Calculated properties

Formula  Symmetry  Case  Theory  Remark  Result
fluorinated monoclinic ZrO2(-111), with 18.0 F per nm²  -  ligand transfer F* + Si(CH3)3(NMe2) → NMe2* + SiF(CH3)3, which hands NMe2 to a top Zr atom (originally bonded to 5 F and 3 O), 1.33 nm² cell  r2SCAN+rVV10  the starting site has a lower form; the surface is metastable, as it has a lower form  bond length of the newly formed N–Zr bond in the product state 1.98 angstrom
BN  F-43m  interstitial Si, in the lowest form on its migration path  DFT (PBEsol)  a rival form or path lies close; not checked against measurements  lowest principal elastic dipole moment at charge +2 and E$_{F}$ = E$_{v}$ (positive sign: defect expands the lattice) 35.2 eV; intermediate principal value of the elastic dipole tensor (positive = expansive) for charge state +2, Fermi level at the VBM 36.4 eV; largest principal value of the elastic dipole tensor in charge state +2 with the Fermi level at the VBM (positive for lattice expansion) 60.9 eV